DFT results

* V2O9P2 in Pnma: r2SCAN+U mean Bader basin volume (V) 7.0 Å³, mean Bader basin volume (P) 2.8 Å³, mean Bader basin volume (O) 15.5 Å³